DFT results

Calculations on the (101̄0) face of rhombohedral SrMg₂Ag₂Sn₂ [R3̄m] (film thickness 6.8 Å) with HSE06 (remark: doubtful: it includes the strain energy of another functional's geometry) yield a surface energy of 0.93 J/m2.
With SevenNet-0+D3(BJ) (machine-learned potential), we obtain for rhombohedral LaH₂I [R3̄m] a lowest optical phonon at the zone centre (negative if imaginary) of 27.22 cm⁻¹.
With LAK, we obtain for indium-site lead (site 1 of 5) in monoclinic In₅GaP₄Sb₂ [Pm] (1/10 substitution) (remark: doubtful: it includes the strain energy of another functional's geometry) a substitution energy of 1.61 eV.
With PBEsol, we obtain for orthorhombic CrZn₃Ir₅ [Imm2] a net magnetic moment of 0.08 μB/atom.
With HISS, we obtain for N substituting for O (next to 2 Ir) in Ba3CaIr2O9 [P-3m1] (11.1% N) a density of states within about 0.4 eV of the Fermi level of 0.076 states/eV per atom, a spin polarisation near the Fermi level of -99.44 %, a net spin moment of the cell of 1 μB and a largest spin moment on one atom of 0.232 μB.
With PBEsol, we obtain for a neutral lanthanum interstitial in tetragonal La₂ZnO₂ [I4/mmm] (supercell size: 25 atoms) a density of states within about 0.4 eV of the Fermi level of 0.571 states/eV per atom.
With r2SCAN, we obtain for V2Pd2C [R-3m] a formation energy of -0.45 eV/atom.
With PET-OMat-S (machine-learned potential), we obtain for rhombohedral Na₃LiAu₄Br₈ [R3̄m] a shear modulus (Hill average) of 2.74 GPa, a Young's modulus (Hill average) of 7.66 GPa, an elastic constant C11 of 12.05 GPa, an elastic constant C12 of 6.41 GPa, an elastic constant C13 of 12.32 GPa and an elastic constant C33 of 54.38 GPa.
With r2SCAN+D3(BJ), we obtain for a neutral antimony vacancy in orthorhombic Ga₄PAsSb₂ [Pmm2] (32-atom simulation cell, with respect to the elemental phases) a formation energy of 2.45 eV.
As measured, InTe (tetragonal, I4/mcm) has a density of 6.29 g/cm³. Calculations on orthorhombic InTe [Pnnm] with PBEsol yield a density of 6.932 g/cm³, a mean distance to the nearest neighbour of 2.918 Å, a lattice constant a of 4.390 Å, a lattice constant b of 12.06 Å, a lattice constant c of 4.389 Å and a mean distance from Te to its 3 nearest neighbours of 3.046 Å.
Calculations on tetragonal Au₂GaSb [I4̄2d] with HSE06 yield a computed band gap of 0.00 eV.
With r2SCAN+SOC, we obtain for the (110) face of monoclinic Au₅Zn₂ [C2/c] (film thickness 9.1 Å) a work function of 4.83 eV.
With HSE06, we obtain for the neutral nitrogen interstitial in tetragonal Pt₅CuP [P4/mmm] (supercell size: 28 atoms) a density of states within about 0.4 eV of the Fermi level of 0.407 states/eV per atom.
With HSE06, we obtain for Ti2NbCN2 [I4/mmm] (remark: doubtful: it includes the strain energy of another functional's geometry) a formation energy of -1.41 eV/atom.
With PBEsol, we obtain for ZrPtIn [F-43m] a formation energy of -0.72 eV/atom.
With MS-B86bl, we obtain for a sheet of ZrSnTe4 [Cmc21] (2 layers) an ionization energy of 4.44 eV.
Calculations on the (10-10) surface of In5Sn [R32] (9.9 Å film) with HSEsol (remark: doubtful) yield a work function of 4.06 eV.
With PBEsol+DMFT, we obtain for SrMnTeO6 [P312] a largest lasting moment of a d shell in the paramagnet of 2.963 μB and a largest instantaneous moment of a d shell of 3.163 μB.
Calculations on tetragonal Th₄Cu₃AgAs₄O₄ [I4̄2m] with PBEsol yield a density of states within about 0.4 eV of the Fermi level of 0.052 states/eV per atom and an energy of mixing from ThCuAsO and ThAgAsO in the P4/nmm structure of 13.15 meV/atom.
Calculations on a two-dimensional (2D) nanosheet of monoclinic ordered HfS₁.₅Se₀.₅ [Pm] (2-layer slab) with GAM (remark: doubtful) yield an ionization energy of 5.88 eV.
Calculations on rhombohedral ThOHCl [R3̄m] with rVV10 yield a computed band gap of 3.56 eV.
With PBEsol, we obtain for chlorine-site selenium in tetragonal LiAgCl₂ [I4̄2d] (1/16 substitution) a net spin moment of the cell of 1 μB and a largest spin moment on one atom of 0.257 μB.
With vdW-DF-cx, we obtain for a neutral bismuth vacancy (site 1 of 3) in triclinic MgBi₄O₈ [P1̄] (26-atom simulation cell, with respect to the elemental phases) (remark: doubtful: it includes the strain energy of another functional's geometry) a formation energy of 5.99 eV.
Calculations on indium-site germanium in tetragonal HfPdIn₂ [P4/mmm] (1/16 substitution) with HSE06 yield a density of states within about 0.4 eV of the Fermi level of 0.320 states/eV per atom.